{"compound": "4H-SiC", "system": "F_C-V_Si complex, 4H polytype, charge +1, spin 1, on the hexagonal site of Si and the quasi-cubic site of C, about Cs symmetry, nucleus: Si with 4 C at 1.83 to 1.90 Å, 1.83 Å from the atom with the most spin, mean of 2 alike, the higher in isotropic coupling's size of 2 such", "method": "PBEsol on HSE06 geometries", "remark": "the isotropic part lacks core polarization", "²⁹Si a_iso [MHz]": 8.12, "b(²⁹Si) (A∥ = a + 2b) [MHz]": -0.42}